We ran DFT (r2SCAN) on Y2Sc4As3Te3 in P-1 and found that its Y–neighbour distance averaged over the 6 closest atoms is 2.952 Å.

When Y3ScBiTe3 in Amm2 is calculated with DFT (r2SCAN), the Y–neighbour distance averaged over the 6 closest atoms is 3.089 Å.

We ran DFT (r2SCAN) on YBiMo2N6 in C2/c and found that its Y–neighbour distance averaged over the 6 closest atoms is 2.383 Å and its Bi–neighbour distance averaged over the 6 closest atoms is 2.620 Å.

When LaY2In3Se6 in C2/m is calculated with DFT (r2SCAN), the Y–neighbour distance averaged over the 6 closest atoms is 2.888 Å and the La–neighbour distance averaged over the 6 closest atoms is 3.005 Å.